Computed values

crystal & case & functional & remark & C 1s XPS binding energy referred to the vacuum level of the surface before adsorption and calibrated to a single measured peak [eV] \\
\hline
amorphous SiO$_{2}$ surface at a coverage of 4.1 OH per nm² & C atom (in C3H10N, which has no bond to the surface; bonded to 3 H and N; one of 3 alike) of reacted NMe3 (turned into C3H10N (with H from the slab, with no bond to the surface)), areal coverage of 0.69 per square nanometer & PBEsol ΔSCF on r2SCAN+rVV10 geometries & its lab check passed, but had no case like this; one small patch, and a learned potential made the glass; the surface is metastable, as it has a lower form; other products may be lower & 292.15 \\